Calculated properties

amorphous InGaZnO4, O atom (neighbours Ga at 1.84 Å (which has 4 O), Ga at 1.84 Å (4 O), Zn at 2.03 Å (4 O); 3.77 Å from the defect) at an O vacancy (charge 0; the missing O was bonded to 1 In and 2 Ga; nearest metals Ga at 1.9 Å, In at 2.2 Å, Ga at 3.0 Å, In at 3.0 Å and Zn at 3.5 Å)
functional: r²SCAN with a full core hole
remark: such values missed their lab check; a learned potential made the glass; includes a lasting rearrangement of the glass
O K-edge NEXAFS onset shift referenced to the same atom without the defect: -0.22 eV
shift in the center of gravity of the O K-edge absorption relative to the same atom without the defect: -0.03 eV